Relaxed structures from a DFT study of F on C's site next to vanadium (V, which isn't a vacancy) on Si's site in SiC (P63mc)

They can include metastable forms and reference structures, such as a clean host or a free molecule. Learned potentials proposed many of the starting structures, and made any amorphous part.

A periodic cell (C199FSi199V, charge +2, net moment 2 μB), relaxed in HSE06:
400
Lattice="15.3642 0 0 -7.6821 13.3058 0 0 0 20.1129" pbc="T T T"
C 3.072 0.002 1.888
C 9.218 0 1.884
C 12.29 0 1.883
C 15.362 0 1.882
C 1.535 2.661 1.884
C 4.609 2.661 1.884
C 7.682 2.658 1.882
C 10.754 2.66 1.883
C 13.826 2.659 1.882
C -0.001 5.322 1.885
C 3.072 5.323 1.884
C 6.145 5.322 1.885
C 9.216 5.314 1.873
C 12.291 5.314 1.873
C -1.527 7.987 1.874
C 1.538 7.984 1.881
C 4.606 7.985 1.881
C 7.67 7.987 1.871
C 10.753 7.972 1.926
C -0.003 10.646 1.884
C 3.071 10.646 1.883
C 6.144 10.646 1.882
C -3.067 10.652 1.882
C 9.204 10.655 1.872
C -1.536 13.304 1.883
Si -4.617 9.763 2.127
Si -0.003 1.78 2.51
Si 3.072 1.786 2.512
Si 6.146 1.78 2.508
Si 9.219 1.775 2.513
Si 12.29 1.774 2.513
Si -1.534 4.429 2.515
Si 1.537 4.437 2.513
Si 4.607 4.438 2.513
Si 7.678 4.429 2.514
Si 10.754 4.432 2.513
Si -3.026 7.068 2.513
Si 0.012 7.093 2.514
Si 3.072 7.095 2.512
Si 6.133 7.093 2.513
Si 9.168 7.068 2.514
Si -1.523 9.747 2.494
Si 7.662 9.746 2.498
Si 1.541 9.754 2.507
Si 4.603 9.755 2.509
Si -6.151 12.442 2.5
Si -3.071 12.44 2.497
Si 0.006 12.422 2.508
Si 3.073 12.419 2.512
Si 6.139 12.421 2.51
C 0.002 1.777 4.403
C 3.073 1.774 4.405
C 6.142 1.778 4.402
C 9.218 1.772 4.405
C 12.292 1.771 4.405
C -1.526 4.417 4.406
C 1.539 4.434 4.405
C 4.606 4.435 4.405
C 7.67 4.416 4.405
C 10.754 4.431 4.404
C -2.966 7.035 4.363
C 9.115 7.034 4.363
C 0.024 7.098 4.406
C 3.073 7.095 4.404
C 6.123 7.098 4.405
C -1.548 9.746 4.397
C 1.54 9.753 4.402
C 4.606 9.754 4.403
C 7.688 9.752 4.398
C -6.148 12.435 4.4
C -3.074 12.434 4.4
C 0.002 12.419 4.406
C 3.073 12.417 4.405
C 6.144 12.418 4.405
F -4.777 9.978 4.462
Si 3.067 0.024 5.046
Si 6.18 0.037 5.038
Si 9.229 0.006 5.032
Si 12.286 0.004 5.031
Si 15.338 0.028 5.035
Si 1.535 2.668 5.031
Si 4.608 2.669 5.031
Si 7.684 2.659 5.032
Si 10.755 2.66 5.029
Si 13.826 2.657 5.032
Si 0.003 5.317 5.029
Si 3.073 5.322 5.03
Si 6.143 5.318 5.029
Si 9.205 5.302 5.03
Si 12.302 5.3 5.031
Si -1.514 7.948 5.042
V -4.604 7.987 4.958
Si 1.548 7.977 5.034
Si 4.599 7.979 5.033
Si 7.661 7.956 5.038
Si 3.075 10.649 5.031
Si 0.042 10.655 5.039
Si 6.117 10.651 5.034
Si 9.017 10.773 5.109
Si -2.78 10.825 5.156
C -0.001 0.002 6.915
C 3.073 0.006 6.916
C 6.149 0.003 6.917
C 9.22 0 6.915
C 12.291 0 6.914
C -1.536 2.66 6.915
C 1.536 2.663 6.913
C 4.61 2.663 6.914
C 7.682 2.661 6.915
C 10.755 2.661 6.914
C -3.072 5.32 6.916
C 0.001 5.323 6.913
C 3.073 5.323 6.913
C 6.145 5.323 6.913
C 9.218 5.321 6.915
C -1.53 7.984 6.918
C 1.54 7.985 6.916
C 4.607 7.985 6.915
C 7.678 7.985 6.917
C -6.142 10.645 6.916
C -3.075 10.645 6.926
C 0.004 10.645 6.917
C 3.074 10.644 6.914
C 6.145 10.644 6.914
C -4.607 7.989 6.982
Si 10.757 0.891 7.548
Si 9.22 3.55 7.548
Si 12.291 3.548 7.548
Si -0.002 3.55 7.547
Si 3.073 3.552 7.547
Si 6.148 3.551 7.547
Si -1.536 6.202 7.549
Si 1.537 6.208 7.547
Si 4.609 6.209 7.546
Si 7.683 6.205 7.548
Si 4.605 11.535 7.549
Si 1.531 0.898 7.552
Si 4.613 0.899 7.553
Si 7.692 0.896 7.553
Si 13.821 0.893 7.551
Si 10.755 6.209 7.551
Si -3.07 8.846 7.563
Si 0.008 8.864 7.553
Si 3.074 8.87 7.55
Si 6.141 8.866 7.551
Si 9.218 8.851 7.56
Si 1.547 11.536 7.552
Si 7.659 11.544 7.566
Si -4.614 11.554 7.557
Si -1.502 11.551 7.578
C 1.537 0.888 9.436
C 4.61 0.888 9.437
C 7.683 0.888 9.438
C 10.755 0.887 9.436
C 13.828 0.887 9.437
C 0 3.549 9.435
C 3.073 3.549 9.435
C 6.146 3.549 9.435
C 9.218 3.547 9.437
C 12.292 3.547 9.437
C -1.537 6.21 9.437
C 1.537 6.21 9.436
C 4.609 6.21 9.435
C 7.683 6.21 9.437
C 10.755 6.202 9.444
C -3.064 8.876 9.446
C 0.003 8.872 9.438
C 3.073 8.871 9.437
C 6.144 8.871 9.437
C 9.211 8.876 9.445
C -4.609 11.531 9.434
C -1.535 11.534 9.446
C 1.537 11.533 9.437
C 4.609 11.532 9.436
C 7.682 11.533 9.441
Si -0.001 0.005 10.063
Si 3.073 0.004 10.062
Si 6.147 0.008 10.066
Si 9.221 0.002 10.062
Si 12.291 0.001 10.061
Si -1.537 2.663 10.06
Si 1.536 2.665 10.06
Si 4.61 2.666 10.06
Si 7.683 2.664 10.061
Si 10.755 2.662 10.06
Si 0 5.323 10.06
Si 3.073 5.323 10.059
Si 6.146 5.323 10.059
Si 9.219 5.321 10.062
Si 12.291 5.32 10.062
Si -1.532 7.982 10.065
Si 1.539 7.982 10.061
Si 4.608 7.982 10.06
Si 7.678 7.983 10.063
Si 10.755 7.981 10.056
Si -3.072 10.643 10.068
Si 0.007 10.642 10.066
Si 3.074 10.644 10.061
Si 6.141 10.642 10.063
Si 9.216 10.643 10.066
C 0 0.001 11.944
C 3.073 0 11.943
C 6.146 0.001 11.945
C 9.219 0.001 11.944
C 12.291 0.001 11.943
C -1.536 2.662 11.943
C 1.536 2.662 11.942
C 4.609 2.662 11.943
C 7.682 2.662 11.944
C 10.755 2.662 11.943
C -3.072 5.322 11.945
C 0 5.322 11.943
C 3.073 5.323 11.943
C 6.145 5.323 11.943
C 9.217 5.322 11.945
C -4.609 7.984 11.942
C -1.535 7.983 11.946
C 1.537 7.984 11.944
C 4.609 7.984 11.943
C 7.681 7.983 11.945
C -6.145 10.647 11.946
C -3.073 10.647 11.946
C 0 10.645 11.945
C 3.073 10.645 11.944
C 6.146 10.645 11.944
Si 0 1.776 12.572
Si 3.073 1.777 12.571
Si 6.146 1.777 12.573
Si 9.219 1.776 12.572
Si 12.291 1.775 12.572
Si -1.536 4.436 12.573
Si 1.537 4.436 12.572
Si 4.609 4.437 12.572
Si 7.681 4.436 12.573
Si 10.755 4.435 12.572
Si -3.073 7.095 12.571
Si 0.001 7.095 12.573
Si 3.073 7.096 12.572
Si 6.144 7.096 12.572
Si 9.218 7.096 12.571
Si -4.61 9.756 12.572
Si -1.536 9.757 12.573
Si 1.538 9.757 12.573
Si 4.608 9.757 12.572
Si 7.681 9.757 12.572
Si -6.146 12.421 12.573
Si -3.073 12.421 12.574
Si 0.001 12.42 12.573
Si 3.073 12.42 12.573
Si 6.144 12.42 12.572
C 0 1.775 14.462
C 3.072 1.775 14.462
C 6.145 1.775 14.463
C 9.218 1.775 14.463
C 12.291 1.775 14.463
C -1.536 4.436 14.464
C 1.536 4.436 14.463
C 4.609 4.436 14.463
C 7.681 4.436 14.464
C 10.755 4.436 14.464
C -3.073 7.097 14.463
C 0 7.096 14.464
C 3.072 7.096 14.463
C 6.144 7.096 14.463
C 9.218 7.097 14.463
C -4.61 9.758 14.464
C -1.536 9.758 14.463
C 1.536 9.758 14.463
C 4.608 9.758 14.462
C 7.681 9.758 14.463
C -6.146 12.42 14.463
C -3.073 12.42 14.464
C 0 12.42 14.463
C 3.072 12.419 14.463
C 6.145 12.42 14.462
Si -0.001 0.002 15.08
Si 3.072 0.003 15.079
Si 6.146 0.002 15.081
Si 9.219 0.001 15.082
Si 12.29 0.001 15.082
Si -1.537 2.662 15.082
Si 1.536 2.663 15.082
Si 4.609 2.663 15.082
Si 7.682 2.662 15.082
Si 10.755 2.661 15.081
Si -3.073 5.322 15.081
Si 0 5.322 15.082
Si 3.072 5.323 15.082
Si 6.145 5.322 15.082
Si 9.218 5.322 15.081
Si -4.61 7.982 15.078
Si -1.536 7.983 15.08
Si 1.537 7.983 15.082
Si 4.608 7.983 15.081
Si 7.68 7.983 15.079
Si -6.147 10.646 15.078
Si -3.072 10.645 15.078
Si 0.001 10.646 15.08
Si 3.072 10.645 15.082
Si 6.143 10.646 15.079
C -0.001 0.002 16.968
C 3.072 0.003 16.968
C 6.145 0.002 16.969
C 9.218 0.001 16.97
C 12.29 0.001 16.969
C -1.537 2.662 16.969
C 1.536 2.662 16.97
C 4.608 2.662 16.97
C 7.681 2.661 16.969
C 10.754 2.661 16.968
C -3.073 5.322 16.97
C 0 5.322 16.97
C 3.072 5.323 16.97
C 6.144 5.322 16.969
C 9.217 5.322 16.97
C -4.61 7.983 16.969
C -1.536 7.983 16.969
C 1.536 7.983 16.969
C 4.608 7.983 16.968
C 7.68 7.983 16.968
C -3.073 10.645 16.97
C 0.001 10.645 16.968
C 3.072 10.645 16.969
C 6.143 10.645 16.967
C 9.216 10.646 16.969
Si 1.535 0.89 17.593
Si 4.609 0.89 17.593
Si 7.683 0.889 17.594
Si 10.754 0.888 17.595
Si 13.825 0.889 17.594
Si -0.001 3.549 17.595
Si 3.072 3.55 17.595
Si 6.145 3.549 17.595
Si 9.218 3.546 17.593
Si 12.291 3.546 17.593
Si -1.535 6.208 17.593
Si 1.536 6.209 17.595
Si 4.608 6.209 17.595
Si 7.679 6.208 17.593
Si 10.754 6.206 17.588
Si -3.071 8.868 17.582
Si 0.003 8.871 17.591
Si 3.072 8.871 17.594
Si 6.141 8.871 17.59
Si 9.215 8.868 17.582
Si -4.611 11.537 17.579
Si -1.532 11.535 17.584
Si 1.538 11.533 17.594
Si 4.606 11.533 17.593
Si 7.675 11.536 17.583
C 1.535 0.888 19.49
C 4.609 0.888 19.49
C 7.682 0.887 19.489
C 10.754 0.887 19.489
C 13.825 0.888 19.488
C -0.001 3.548 19.49
C 3.072 3.549 19.49
C 6.145 3.548 19.49
C 9.218 3.545 19.486
C 12.29 3.545 19.486
C -1.537 6.209 19.488
C 1.536 6.21 19.49
C 4.608 6.21 19.489
C 7.68 6.209 19.487
C 10.754 6.202 19.492
C -3.073 8.869 19.488
C 0.002 8.873 19.485
C 3.072 8.872 19.488
C 6.142 8.873 19.484
C 9.216 8.87 19.487
C -4.611 11.535 19.482
C -1.529 11.537 19.486
C 1.536 11.533 19.489
C 4.606 11.533 19.489
C 7.67 11.538 19.482
Si 9.2 10.656 20.05
Si -0.005 0.008 20.103
Si 3.072 0.01 20.101
Si 6.148 0.008 20.103
Si 9.219 0.001 20.107
Si 12.289 0.001 20.107
Si -1.538 2.662 20.107
Si 1.535 2.666 20.107
Si 4.608 2.666 20.107
Si 7.682 2.662 20.107
Si 10.754 2.66 20.108
Si -3.068 5.313 20.104
Si 0.002 5.322 20.109
Si 3.072 5.323 20.109
Si 6.142 5.322 20.109
Si 9.211 5.313 20.104
Si -1.525 7.98 20.098
Si 1.539 7.982 20.105
Si 4.605 7.982 20.105
Si 7.668 7.98 20.098
Si 10.753 7.968 20.067
Si 0.008 10.643 20.103
Si 3.072 10.644 20.106
Si 6.135 10.643 20.103
Si -3.061 10.654 20.051

A periodic cell (C199FSi199V, net moment 2 μB), relaxed in HSE06:
400
Lattice="15.3642 0 0 -7.6821 13.3058 0 0 0 20.1129" pbc="T T T"
Si 10.752 2.663 -0.001
Si -0.003 5.325 -0.002
Si 3.072 5.324 -0.002
Si 6.145 5.323 -0.001
Si 1.536 7.984 -0.001
Si 4.608 7.985 -0.002
Si 3.07 10.647 -0.002
C 3.051 0.02 1.846
C 6.157 0.014 1.85
C 10.748 7.968 1.85
C 9.19 10.654 1.846
C 9.215 0.002 1.883
C 12.285 0.003 1.884
C 15.354 0.006 1.875
C 1.526 2.671 1.876
C 4.609 2.665 1.879
C 7.68 2.664 1.886
C 10.751 2.664 1.886
C 13.822 2.666 1.884
C -0.005 5.328 1.885
C 3.071 5.325 1.884
C 6.145 5.323 1.885
C 9.216 5.323 1.886
C 12.288 5.325 1.883
C -1.54 7.982 1.873
C 1.534 7.986 1.886
C 4.607 7.985 1.884
C 7.679 7.982 1.879
C 0 10.649 1.873
C 3.066 10.647 1.885
C 6.133 10.649 1.876
C -3.085 10.652 1.873
Si -4.661 9.738 2.426
Si -3.081 12.474 2.426
Si -0.006 1.779 2.511
Si 3.063 1.791 2.497
Si 6.144 1.777 2.512
Si 9.216 1.776 2.515
Si 12.287 1.777 2.514
Si -1.54 4.439 2.514
Si 1.532 4.442 2.512
Si 4.608 4.438 2.513
Si 7.681 4.437 2.517
Si 10.752 4.437 2.515
Si -3.078 7.099 2.505
Si -0.002 7.099 2.514
Si 3.072 7.098 2.514
Si 6.143 7.097 2.513
Si 9.215 7.097 2.512
Si -1.525 9.751 2.47
Si 1.534 9.759 2.514
Si 4.602 9.759 2.512
Si 7.663 9.758 2.497
Si -6.157 12.426 2.493
Si -0.004 12.423 2.505
Si 3.068 12.421 2.514
Si 6.139 12.422 2.511
C -4.671 9.739 4.286
C -3.088 12.482 4.286
C -0.005 1.78 4.402
C 3.063 1.798 4.38
C 6.143 1.763 4.412
C 9.216 1.773 4.407
C 12.287 1.777 4.406
C -1.539 4.442 4.406
C 1.531 4.447 4.403
C 4.611 4.436 4.404
C 7.684 4.434 4.41
C 10.755 4.439 4.407
C -3.074 7.105 4.401
C -0.008 7.11 4.408
C 3.072 7.097 4.405
C 6.147 7.096 4.404
C 9.227 7.105 4.412
C -1.556 9.769 4.38
C 1.521 9.759 4.408
C 4.597 9.757 4.403
C 7.657 9.755 4.38
C -6.154 12.424 4.384
C -0.008 12.416 4.401
C 3.066 12.419 4.406
C 6.138 12.421 4.402
Si -3.137 10.682 4.586
Si 3.056 0.03 5
Si 12.286 0.002 5.028
Si 15.358 0.004 5.025
Si -1.54 2.666 5.028
Si 1.529 2.673 5.025
Si 4.606 2.661 5.026
Si 7.679 2.656 5.031
Si 10.752 2.663 5.028
Si -3.074 5.329 5.028
Si -0.004 5.33 5.029
Si 3.074 5.322 5.027
Si 6.147 5.322 5.029
Si 9.221 5.329 5.031
Si -4.597 8.008 5.022
Si -1.548 7.991 5.032
Si 1.537 7.984 5.03
Si 4.61 7.983 5.027
Si 7.681 7.987 5.026
Si 3.065 10.645 5.029
Si 6.132 10.646 5.025
Si 9.184 10.645 5
Si -0.012 10.651 5.032
Si -1.551 13.284 5.022
Si 1.531 13.304 5.028
F -3.451 10.862 6.187
C 12.283 0.002 6.913
C 15.355 0.006 6.909
C 3.06 0.099 6.865
C 7.675 2.641 6.916
C -1.542 2.668 6.913
C 1.524 2.681 6.911
C 4.621 2.66 6.913
C 10.753 2.663 6.913
C -3.067 5.336 6.915
C 0.004 5.326 6.915
C 3.082 5.316 6.913
C 6.153 5.319 6.914
C 9.233 5.339 6.916
C -1.501 7.979 6.92
C 1.559 7.971 6.916
C 4.619 7.979 6.913
C 7.689 7.974 6.912
C -4.542 8.075 6.924
C 0.021 10.617 6.921
C 3.072 10.64 6.915
C 6.123 10.646 6.911
C 9.127 10.608 6.865
C -1.582 13.202 6.924
C 1.528 13.295 6.915
Si 7.658 0.846 7.546
Si 1.532 0.901 7.531
Si 4.599 0.877 7.538
Si 10.748 0.887 7.543
Si 13.823 0.89 7.54
Si 3.076 3.542 7.54
Si 6.147 3.545 7.543
Si 9.22 3.548 7.544
Si -0.003 3.555 7.542
Si 12.288 3.555 7.543
Si -1.525 6.209 7.549
Si 1.548 6.2 7.544
Si 4.617 6.205 7.542
Si 7.686 6.21 7.543
Si 10.779 6.251 7.546
Si 3.087 8.866 7.544
Si 6.153 8.872 7.54
Si 9.222 8.886 7.538
Si 1.543 11.523 7.549
Si 4.602 11.532 7.542
Si 7.669 11.529 7.531
Si 0.036 8.85 7.553
V -4.612 11.534 7.592
Si -2.942 8.907 7.676
Si -1.502 11.401 7.676
C 1.544 0.884 9.432
C 4.615 0.88 9.439
C 7.681 0.879 9.437
C 10.754 0.886 9.435
C 13.829 0.887 9.432
C 0.003 3.546 9.435
C 3.078 3.544 9.434
C 6.149 3.546 9.435
C 9.22 3.548 9.434
C 12.292 3.55 9.435
C -1.526 6.207 9.442
C 1.544 6.204 9.437
C 4.615 6.207 9.434
C 7.686 6.209 9.435
C 10.761 6.215 9.437
C 0.012 8.864 9.448
C 3.082 8.867 9.437
C 6.152 8.869 9.434
C 9.228 8.87 9.439
C 1.544 11.525 9.442
C 4.613 11.531 9.435
C 7.689 11.528 9.432
C -3.05 8.847 9.53
C -1.505 11.525 9.53
C -4.587 11.519 9.579
Si -7.676 13.303 10.05
Si 6.151 0.003 10.081
Si 12.294 -0.001 10.054
Si -1.534 2.66 10.054
Si 1.541 2.656 10.054
Si 4.613 2.655 10.056
Si 7.684 2.658 10.053
Si 10.756 2.661 10.055
Si -3.068 5.324 10.058
Si 0.009 5.316 10.06
Si 3.08 5.317 10.056
Si 6.151 5.32 10.055
Si 9.222 5.323 10.053
Si -1.511 7.967 10.098
Si 1.55 7.976 10.064
Si 4.618 7.98 10.056
Si 7.689 7.984 10.056
Si 10.755 7.978 10.081
Si -6.14 10.64 10.08
Si -3.059 10.637 10.126
Si 0.027 10.632 10.098
Si 3.083 10.641 10.06
Si 6.153 10.644 10.054
Si -4.602 13.304 10.08
Si 1.538 13.301 10.058
C 0.003 -0.001 11.94
C 12.293 -0.001 11.941
C -1.534 2.661 11.941
C 1.54 2.661 11.942
C 4.613 2.661 11.945
C 7.685 2.659 11.941
C 10.757 2.66 11.941
C -3.069 5.323 11.945
C 0.006 5.32 11.946
C 3.078 5.319 11.943
C 6.15 5.32 11.942
C 9.222 5.322 11.941
C 1.546 7.979 11.95
C 4.615 7.981 11.943
C 7.685 7.981 11.945
C 3.078 10.641 11.946
C 6.148 10.643 11.942
C 1.538 13.303 11.945
C 3.076 0.01 11.967
C 6.148 0.003 11.962
C -1.52 7.976 11.973
C 10.754 7.981 11.962
C -3.058 10.637 11.999
C 0.015 10.635 11.973
C 9.212 10.638 11.967
Si 0.003 1.773 12.568
Si 3.075 1.778 12.58
Si 6.148 1.776 12.578
Si 9.221 1.773 12.57
Si 12.294 1.773 12.569
Si -1.532 4.434 12.571
Si 1.541 4.432 12.571
Si 4.614 4.434 12.571
Si 7.686 4.434 12.568
Si 10.758 4.435 12.57
Si -3.069 7.095 12.581
Si 0.013 7.089 12.586
Si 3.081 7.092 12.573
Si 6.15 7.094 12.571
Si 9.218 7.094 12.578
Si -4.61 9.756 12.591
Si -1.524 9.751 12.601
Si 1.549 9.751 12.586
Si 4.615 9.756 12.571
Si 7.68 9.754 12.58
Si -6.144 12.418 12.576
Si -3.071 12.42 12.591
Si 0.004 12.417 12.581
Si 3.077 12.417 12.571
Si 6.149 12.418 12.568
C 0.001 1.775 14.46
C 3.074 1.779 14.47
C 6.147 1.777 14.468
C 9.22 1.774 14.462
C 12.292 1.774 14.461
C -1.534 4.435 14.463
C 1.539 4.436 14.463
C 4.612 4.436 14.463
C 7.684 4.435 14.46
C 10.756 4.435 14.462
C -3.07 7.095 14.471
C 0.007 7.093 14.474
C 3.077 7.094 14.465
C 6.147 7.095 14.463
C 9.217 7.094 14.468
C -4.61 9.756 14.478
C -1.529 9.754 14.485
C 1.543 9.754 14.474
C 4.611 9.756 14.463
C 7.679 9.755 14.47
C -6.146 12.42 14.467
C -3.071 12.421 14.478
C 0.003 12.418 14.471
C 3.075 12.417 14.463
C 6.146 12.418 14.46
Si -0.001 0.001 15.08
Si 3.072 0.003 15.085
Si 6.148 0.002 15.088
Si 9.222 0 15.084
Si 12.293 0 15.081
Si -1.535 2.661 15.081
Si 1.537 2.663 15.083
Si 4.611 2.664 15.086
Si 7.684 2.663 15.083
Si 10.756 2.661 15.082
Si -3.071 5.32 15.084
Si 0.003 5.32 15.086
Si 3.075 5.321 15.084
Si 6.147 5.322 15.082
Si 9.219 5.321 15.083
Si -1.532 7.979 15.092
Si 1.543 7.98 15.09
Si 4.612 7.982 15.084
Si 7.681 7.981 15.086
Si 10.755 7.981 15.087
Si -3.071 10.644 15.089
Si 0.006 10.643 15.092
Si 3.077 10.644 15.086
Si 6.144 10.644 15.083
Si 9.216 10.645 15.085
C 3.07 0.004 16.969
C 6.147 0.003 16.971
C 9.221 0.001 16.968
C 12.29 0.001 16.968
C 15.36 0.003 16.964
C -1.538 2.662 16.968
C 1.534 2.665 16.968
C 4.609 2.665 16.97
C 7.683 2.664 16.968
C 10.754 2.662 16.969
C -3.072 5.321 16.968
C 0 5.322 16.972
C 3.073 5.323 16.971
C 6.146 5.323 16.969
C 9.217 5.321 16.968
C -1.535 7.981 16.975
C 1.538 7.983 16.975
C 4.609 7.984 16.971
C 7.68 7.982 16.97
C 10.754 7.981 16.971
C -3.073 10.645 16.972
C 0.003 10.645 16.975
C 3.073 10.645 16.972
C 6.142 10.646 16.968
C 9.214 10.646 16.969
Si 1.53 0.891 17.59
Si 4.608 0.891 17.592
Si 7.686 0.891 17.593
Si 10.755 0.889 17.597
Si 13.825 0.889 17.595
Si -0.003 3.549 17.597
Si 3.072 3.55 17.597
Si 6.146 3.55 17.597
Si 9.218 3.549 17.598
Si 12.29 3.548 17.597
Si -1.537 6.207 17.598
Si 1.537 6.209 17.6
Si 4.609 6.21 17.598
Si 7.682 6.209 17.597
Si 10.754 6.205 17.593
Si -3.073 8.87 17.594
Si 0.002 8.87 17.599
Si 3.074 8.871 17.6
Si 6.144 8.872 17.597
Si 9.215 8.87 17.592
Si -4.612 11.534 17.59
Si -1.536 11.533 17.594
Si 1.538 11.534 17.598
Si 4.607 11.534 17.597
Si 7.676 11.536 17.59
C 1.525 0.895 19.477
C 4.607 0.892 19.48
C 7.687 0.893 19.48
C 10.753 0.89 19.489
C 13.821 0.891 19.487
C 9.217 3.55 19.491
C 12.288 3.549 19.489
C -0.006 3.552 19.488
C 3.07 3.55 19.489
C 6.146 3.55 19.488
C -1.539 6.209 19.488
C 1.535 6.211 19.492
C 4.608 6.21 19.49
C 7.681 6.209 19.488
C 10.752 6.203 19.48
C -3.076 8.871 19.484
C -0.001 8.871 19.489
C 3.071 8.872 19.492
C 6.143 8.872 19.489
C 9.214 8.871 19.48
C -4.616 11.536 19.48
C -1.537 11.535 19.484
C 1.536 11.535 19.488
C 4.603 11.535 19.488
C 7.67 11.539 19.477
Si 3.06 0.011 20.084
Si 6.151 0.01 20.087
Si 9.218 0.004 20.109
Si 12.287 0.003 20.11
Si 15.356 0.005 20.103
Si 1.53 2.667 20.105
Si 4.609 2.665 20.106
Si 7.681 2.664 20.111
Si 13.823 2.664 20.11
Si 9.216 5.322 20.111
Si 12.288 5.322 20.109
Si -1.538 7.982 20.1
Si 7.679 7.983 20.106
Si 10.75 7.974 20.087
Si -3.077 10.648 20.09
Si 0.001 10.648 20.1
Si 6.138 10.648 20.105
Si 9.203 10.651 20.084
